r²SCAN run on ZrVSb (I4/mmm, No. 139) finished: formation energy = -0.54 eV per atom
MS1 run on Sn2Pt2S6TeSe (Cm) (remark: doubtful: it includes the strain energy of another functional's geometry) finished: formation energy = -0.37 eV per atom
HSE06 run on YScCd (I4mm, No. 107) finished: formation energy = -0.20 eV per atom
r²SCAN run on MgIrCu2 (P4/mmm, No. 123) finished: formation energy = -0.12 eV per atom
MS2 run on KSrP (R-3m, No. 166) (remark: doubtful: it includes the strain energy of another functional's geometry) finished: formation energy = -0.71 eV per atom
HSE06 run on Ba2CoZnO2Se2 (P3m1, No. 156) (remark: not the ground state) finished: formation energy = -1.89 eV per atom
r²SCAN run on La4IrIn3 (Pmm2, No. 25) finished: formation energy = -0.63 eV per atom
r²SCAN run on Al2SnGeSe3S (Cm, No. 8) finished: formation energy = -0.64 eV per atom
PBEsol run on ZnTiTeO6 (P312, No. 149) finished: formation energy = -1.77 eV per atom
LDA run on GaAl3B2P6 (P3m1) (remark: doubtful: it includes the strain energy of another functional's geometry) finished: formation energy = -0.28 eV per atom
vdW-DF-cx run on CaInICl2 (Cmc21) finished: formation energy = -1.90 eV per atom
PBEsol run on Cu2InGaSe3S (Cm, No. 8) finished: formation energy = -0.46 eV per atom
r²SCAN run on Sr2SbH (P4/nmm) finished: formation energy = -1.07 eV per atom
r2SCAN+rVV10 run on BeAl2Te2Se2 (P1, No. 1) finished: formation energy = -0.73 eV per atom
optB88-vdW run on Cs2SrSn2Se2S2 (C2/m, No. 12) finished: formation energy = -1.25 eV per atom
TM run on MoFe2ScN (P4/mmm) finished: formation energy = -0.18 eV per atom
PBEsol+D3 run on KIn3F4 (Pm, No. 6) finished: formation energy = -2.14 eV per atom
r²SCAN run on HgRhF6 (R-3, No. 148) finished: formation energy = -1.68 eV per atom
PBEsol run on Ag4AuSn (C2, No. 5) finished: formation energy = -0.06 eV per atom
rVV10 run on Nb4Se7S (P3m1, No. 156) finished: formation energy = -0.82 eV per atom
MS-PBEl run on Ti6C (Cmmm) finished: formation energy = -0.22 eV per atom
r²SCAN run on Fr2Na3I5 (C2/m, No. 12) finished: formation energy = -1.67 eV per atom
SevenNet-0 (machine-learned potential) run on RbTlIn2Cl4 (P2/m, No. 10) finished: formation energy = -1.23 eV per atom
RPA@PBEsol run on Heusler VNi2Al (remark: doubtful: it includes the strain energy of another functional's geometry) finished: formation energy = -0.37 eV per atom